Computed values

[ωB97X-D3(BJ)] gaseous TiCl3(OEt)⁻, doublet, anion of: trichloro(ethoxo)titanium: highest Hirshfeld spin population on one Cl atom = 0.04, Hirshfeld spin population on the ethoxo ligand = 0.01
[ωB97X-D3(BJ)] gaseous MoCl2Br⁻, quintet, anion of: bromodichloromolybdenum: highest Hirshfeld spin population on one Cl atom = 0.15, Hirshfeld spin population on the Br atom = 0.14
[ωB97X-D3(BJ)] gaseous NbCl5(CO)⁺, doublet, cation of: carbonylpentachloroniobium: highest Hirshfeld spin population on one Cl atom = 0.50, Hirshfeld spin population on the carbonyl ligand = 0.00
[ωB97X-D3(BJ)] gaseous TaCl4(NSi2H6)⁺, doublet, cation of: tetrachloro(disilylamido)tantalum: highest Hirshfeld spin population on one Cl atom = 0.09, Hirshfeld spin population on the disilylamido ligand = 0.85
[ωB97X-D3(BJ)] gaseous WCl5(NEtMe)⁺, doublet, cation of: pentachloro(ethylmethylamido)tungsten (remark: the ion is at best metastable): highest Hirshfeld spin population on one Cl atom = 0.04, Hirshfeld spin population on the ethylmethylamido ligand = 0.93
[ωB97X-D3(BJ)] gaseous SnCl3(OAc)⁻, doublet, anion of: (acetato)trichlorotin: highest Hirshfeld spin population on one Cl atom = 0.20, Hirshfeld spin population on the acetato ligand = 0.04
[ωB97X-D3(BJ)] gaseous ZrCl3(Me-amd)⁺, doublet, cation of: trichloro(N,N'-dimethylacetamidinato)zirconium: highest Hirshfeld spin population on one Cl atom = 0.01, Hirshfeld spin population on the N,N'-dimethylacetamidinato ligand = 0.97
[ωB97X-D3(BJ)] gaseous TiCl2(NH3), name: amminedichlorotitanium: highest Hirshfeld spin population on one Cl atom = 0.03, Hirshfeld spin population on the ammine ligand = 0.06